With PBE+D3(BJ), we obtain for SnSi5C6 (Cm) (remark: doubtful: it includes the strain energy of another functional's geometry) a heat of formation of -0.03 eV per atom.
Calculations on a neutral V(Si) center (site 2 of 2) in Pd2Si (P31m) (27-atom cell, Si-rich growth conditions) with LDA (remark: doubtful: it includes the strain energy of another functional's geometry) yield an energy of formation of 3.26 eV.
Calculations on As substituting for Se (site 1 of 6) in TiSnPtSe6 (P3m1) (1 in 24) with PBE+D3(BJ) yield a density of states within about 0.4 eV of the Fermi energy of 0.356 states/eV per atom.
With PBE, we obtain for a neutral V(Si) center (site 2 of 2) in Ti3Al3Si2C4 (P3m1) (48 atoms/cell) a density of states within about 0.4 eV of the Fermi energy of 0.259 states/eV per atom.
With PBEsol, we obtain for Sc2S2Se (I-4m2) (remark: doubtful: the cell is unstable against strain in DFT) a stiffness matrix element C11 of 101.9 GPa, a stiffness matrix element C12 of 40.34 GPa, a stiffness matrix element C13 of 51.22 GPa, a stiffness matrix element C33 of 155.9 GPa and a stiffness matrix element C44 of -36.92 GPa.
With PW91, we obtain for the epsilon-Fe (11-20) surface (4.9 Å thick) (remark: doubtful) a density of states within about 0.2 eV of the Fermi energy of 2.164 states/eV per atom.
With HSE06@PBE, we obtain for the MgBe3O4 (010) surface (Cm) (4.3 Å thick) a calculated minimum direct energy gap of 5.302 eV.
Calculations on an isolated sheet of SnPtS2Se2 (Pm) (1-layer slab) with PBE+D3(BJ) (remark: doubtful) yield a conduction band minimum below the vacuum level of 4.52 eV.